Simulation summary

We ran r2SCAN with a full core hole on an O atom (neighbours Ga at 1.82 Å (which has 4 O), Zn at 1.88 Å (4 O), In at 2.16 Å (5 O)) in amorphous InGaZnO4 of low density (5.24 g/cm³) (defect-free, quenched sample 7, 1 eV broadening, energy scale calibrated to ZnO's measured peak) (remark: such values missed their lab check; a learned potential made the glass) and found that its O K-edge XANES onset energy at σ = 0.25 Mb is 531.90 eV, its spectral centroid E_c of the oxygen K-edge absorption in the range 528 to 548 eV is 538.77 eV, its E_peak (O K-edge XAS, peak 1 of 2) is 534.0 eV and its O K-edge absorption peak energy (2nd of 2 peaks) is 539.8 eV.